three-step thermal ALD of Ir on the Ir(111) surface (Ir(acac)(CO)2 → NH3 → H2), doses: 10 Pa for 2 s then 100 Pa for 10 s then 100 Pa for 10 s, with 5 s purges, acac: acetylacetonate | a mean-field microkinetic model on rev-vdW-DF2 (worse than guessing on published processes) (remark: this model missed its lab check; the model has no sink for the precursor's carbon, so any that stays limits growth; unlimited, CVD-like growth from an endless supply of gas, with solid C favoured) | net growth per cycle (GPC) of Ir at 400 °C: 12 atoms/nm²
F_O defect in melt-quenched amorphous InGaZnO4 (quench rate: 3 K/ps), at an O site originally bonded to Zn at 1.97 Å, In at 2.10 Å, In at 2.27 Å, In at 2.45 Å | hybrid DFT (HSE06) (remark: a learned potential made the glass; not checked against measurements; one site in one model; includes a lasting rearrangement of the glass) | (-/+) defect level below the bottom of the conduction band: -0.50 eV
hydroxylated α-cristobalite SiO2(101) with 4.9 single silanols per nm², reaction O-SiMe2(NMe2)* + OH → O-SiMe2(NMeCH2)* + H2O (hydrogen abstraction by a radical; following O-H* + SiMe2(NMe2)2 → O-SiMe2(NMe2)* + HNMe2; the grafted Si is bonded to one O of the surface), 1.63 nm² cell | rev-vdW-DF2//r2SCAN+rVV10 (remark: not checked against measurements; no saddle was found) | overall activation energy, largest rise from any state to a later one, with desorption included: 0.26 eV
B2 ruthenium aluminide, vanadium at the Al position | DFT (r2SCAN) (remark: not checked against measurements) | relaxation volume ΔV_rel: -0.1 Å³ | rate of change of formation energy with (001) in-plane biaxial tensile strain: 2 meV/% | formation energy change per unit tensile strain under [100] uniaxial stress: 1 meV/%
bare ruthenium(0001), reaction C4H9S* → C4H9* + S* at a full inhibitor layer of butanethiol (bound by BuSH → C4H9S* + ½ H2; 5.7 per nm²), 1.57 nm² cell | transition-state theory on rev-vdW-DF2//r2SCAN+rVV10 (remark: r2SCAN+rVV10 missed its lab check on layers' densities and losses) | forward Arrhenius activation energy at 250 °C: 0.65 eV | log10 of the forward rate constant in s⁻¹ at 250 °C: 6.8 | log10 of the site-normalized forward reaction rate in s⁻¹ at 250 °C, treating the reaction as irreversible: 6.8
isolated neutral Ge–Os diatomic system, lowest electronic state found, relative to the separate atoms | scalar-relativistic Hartree-Fock (remark: not checked against measurements) | E_int at R = 0.35 Å: 8386.7 eV | E_int at R = 0.4 Å: 5708.9 eV | E_int at R = 0.45 Å: 4021.2 eV | E_int at R = 0.5 Å: 2890.9 eV | E_int at R = 0.6 Å: 1512.7 eV | E_int at R = 0.7 Å: 830.9 eV
formation of [Ge(HO2)(OH)3(H2O)] from [Ge(OH)4] and H2O2 in aqueous solution, ligand, in any protonation state: peroxide | PBE0-D3(BJ)/SMD//B3LYP-D4 with no outer waters (remark: not checked against measurements, and ωB97M-V/SMD's mean absolute error on binding constants is 8.1 log units) | logarithm of the equilibrium constant (log_10 K) at 25 °C: -7.1
a shorted capacitor of polar (Pca21) Hf0.5Zr0.5O2 (001) between W(110) electrodes, 8 cation planes thick, ordered alloy, bcc W strained to fit the film, abrupt single-domain model, polarization counted from cubic fluorite, with 1/2 O removed and 1/2 N added for each outermost cation at its top interface, polarized away from the top interface | RPBE on r2SCAN+rVV10 geometries (remark: not checked against measurements) | change in electron barrier height at the top interface relative to the stoichiometric interface: 0.05 eV